Calculated properties

r2SCAN meta-GGA predicts that YNiPd2Ga4 [R-3m] has a bulk resistivity times mean free path along the axis where the product is largest of 27.3 ×10⁻¹⁶ Ω m².

r2SCAN meta-GGA predicts that NiCu4Ga [C2/m] has a plasma frequency ω_p of 6.23 eV, a √⟨v_F²⟩ of 6.78 ×10⁵ m/s, a ρ_0 × λ of 9.31 ×10⁻¹⁶ Ω m², a plasma frequency along the direction where it is lowest of 5.78 eV, a maximum Drude plasma frequency of 6.92 eV and a resistivity–mean free path product along the best axis of 8.15 ×10⁻¹⁶ Ω m².